Calculated properties

CaGeO3 perovskite (space group Pnma), (001) surface, 7.9 Å film; HSE06; electron affinity: 4.01 eV
HgZn2SSe2 (space group I-4m2), (100) surface, 6.0 Å film; N12-SX; electron affinity: 3.68 eV
RbSnCl3 (space group P21/m), (001) surface, 7.8 Å film; HISS; electron affinity: 1.49 eV
(010) GeHgSe surface (space group P21/m, No. 11), 5.9 Å thick; LDA; electron affinity: 4.13 eV
S8Se2Ta2W3 (space group Cm, No. 8), two-dimensional crystal, 1-layer; r²SCAN; electron affinity: 5.55 eV
(100) AuCl6Cs2Cu surface (space group I4/mmm, No. 139), 7.1 Å thick; r²SCAN; electron affinity: 5.08 eV
(010) HNa2PZn surface (space group P21/m, No. 11), 9.9 Å thick; HSE06; electron affinity: 2.01 eV
monoclinic ScOF (space group P21/c), (010) surface, 7.7 Å film; HSE03; electron affinity: 1.24 eV
AsP, sheet; HSEsol; electron affinity: 3.86 eV
(010) AlGa4P4Sb surface (space group Cm, No. 8), 7.9 Å thick; HISS+SOC; electron affinity: 3.91 eV
PbClBr (space group Pnma), (110) surface, 7.8 Å film; r2SCAN+rVV10; electron affinity: 3.27 eV
(11-20) GeO6SrTe surface (space group P312, No. 149), 5.1 Å thick; HSE12s; electron affinity: 3.17 eV
(11-20) ordered MgSe0.5Te0.5 surface (space group R-3m, No. 166), 10.0 Å thick; MS2; electron affinity: 3.99 eV
(110) ordered Ba0.25Sr0.75S surface (space group P4/mmm, No. 123), 9.1 Å thick; HISS; electron affinity: 1.48 eV
(101) AsBaCaF surface (space group P4/nmm, No. 129), 8.4 Å thick; PBEsol+D3(BJ) (remark: doubtful: the cells may differ in a second way, such as a distortion that only some of them made, so their differences needn't come from the stated change); electron affinity: 2.02 eV
(100) AgScTe2 surface (space group P-421m, No. 113), 13.4 Å thick; r²SCAN; electron affinity: 4.77 eV
Pt2Se8SnTi, two-dimensional crystal; HSE06; electron affinity: 4.60 eV
In6S3Se2Te (space group Cm, No. 8), two-dimensional crystal, 2-layer slab; rev-vdW-DF2 (remark: doubtful); electron affinity: 5.08 eV
(100) HgC4N2H4Br2 surface (space group C2/m, No. 12), 6.0 Å thick; LDA; electron affinity: 4.23 eV
(010) La3NPSb surface (space group P21/m, No. 11), 12.9 Å thick; AM05; electron affinity: 2.09 eV
(010) AsBa2SbZn surface (space group P21/m, No. 11), 11.5 Å thick; vdW-DF3-opt2; electron affinity: 3.11 eV
NaH3O2 (space group Pbca), sheet, 1 layer; rVV10; electron affinity: 1.63 eV
(100) Cu2MnS4Si surface (space group I-42m, No. 121), 7.9 Å thick; HISS; electron affinity: 6.75 eV
SSeSn (space group C2/m, No. 12), two-dimensional crystal, 2-layer slab; rVV10; electron affinity: 5.55 eV
Ga5PAs3Sb (space group Imm2), (010) surface, 6.1 Å film; HSE06; electron affinity: 4.60 eV
(11-20) AsIn4PSb2 surface (space group P3m1, No. 156), 8.8 Å thick; r2SCAN+rVV10; electron affinity: 3.85 eV
(010) Ba2Se3 surface (space group P-1, No. 2), 9.8 Å thick; TASK; electron affinity: 0.99 eV
(11-20) Ca3N2 surface (space group P-3m1, No. 164), 9.6 Å thick; HSE06; electron affinity: 1.92 eV
TiSe2 (space group R-3m), sheet, 1 layer; HISS+SOC (remark: doubtful); electron affinity: 5.16 eV
Sb6STe8 (space group Cm), sheet, 2 layers; rVV10 (remark: doubtful); electron affinity: 4.90 eV
(11-20) CF2N2Sr2 surface (space group P-3m1, No. 164), 10.0 Å thick; r²SCAN; electron affinity: 0.79 eV
(11-20) MgMnO6Sc2 surface (space group R-3, No. 148), 7.9 Å thick; r²SCAN; electron affinity: 4.40 eV